Simulation summary

interstitial H in amorphous InGaZnO4 of low density (4.75 g/cm³)
functional: DD-PBE0
remark: a learned potential made the glass; not checked against measurements; leaves out levels buried in the valence band; some of its traps are shallow in r2SCAN, and may ionise in a larger cell
standard deviation over sites of the filled Kohn-Sham defect level (charge -1, as a hydroxyl beside two trapped electrons): 0.50 eV

α-cristobalite SiO2(101) with 4.9 NH2/nm², reaction N-H* + AlMe2(OiPr) → N-AlMe(OiPr)* + CH4 (first ligand exchange), 1.63 nm² cell
functional: transition-state theory on RPBE//r2SCAN+rVV10
remark: r2SCAN+rVV10 missed its lab check on barriers; the surface is metastable, as it has a lower form
log10 of the rate constant in s⁻¹ from the adsorbed state at 100 °C: -6.9
log10 of the rate constant in s⁻¹ from the adsorbed state at 200 °C: -2.9
log10 of the rate constant in s⁻¹ from the adsorbed state at 300 °C: -0.3
log10 of the rate constant in s⁻¹ from the adsorbed state at 400 °C: 1.5

the reaction Al(C2H5)* → Al* + C2H5* on Al/Rh-terminated RhAl(110)
functional: harmonic transition-state theory on r2SCAN+rVV10//rev-vdW-DF2
remark: the same calculation in rev-vdW-DF2 missed its lab check on barriers
log10 of the rate constant of the forward reaction in s⁻¹ at 200 °C: -2.7
log10 of the rate constant of the forward reaction in s⁻¹ at 300 °C: -0.2
log10 of the rate constant of the forward reaction in s⁻¹ at 400 °C: 1.6
base-10 logarithm of the per-site reverse rate constant in s⁻¹ at 300 °C and unit coverages: 8.8

single P-for-Al substitution in the surface plane of RuAl(110) with mixed Al/Ru termination
functional: BEEF-vdW on rescaled rev-vdW-DF2 geometries
remark: the same calculation in rev-vdW-DF2 missed its lab check on pure metals
E_subst for P replacing Al, with μ(P) = E(PH3, gas) − (3/2)E(H2, gas) and μ(Al) = E(solid Al) per atom: -0.83 eV
impurity segregation energy, E(this site) − E(same site type 4.2 Å deep): -0.62 eV